Crystal, Space group, Theory, Result, observed
rock-salt SnP, -, r²SCAN, density 5.81 g/cm³; cohesive energy 3.32 eV/atom; states at Fermi level 0.304 per eV per atom, "density = 5.86 g/cm³ (NaCl type, high-pressure phase quenched to ambient, powder X-ray diffraction)"
Ti4MoN4, I4/m, r²SCAN, density 6.10 g/cm³; energy above competing phases 98 meV/atom; cohesive energy 6.46 eV/atom; states at Fermi level 0.29 per eV per atom, -
rock-salt LaP, -, r²SCAN+rVV10, density 5.09 g/cm³; cohesive energy 5.71 eV/atom; states at Fermi level 0.016 per eV per atom, "density = 5.18 g/cm³ (cubic), cohesive energy = 1050 kJ/mol (heats of formation)"
Mg3H4O, "R-3m, No. 166", r²SCAN+rVV10, density 1.87 g/cm³; energy above competing phases 64 meV/atom; cohesive energy 3.11 eV/atom, -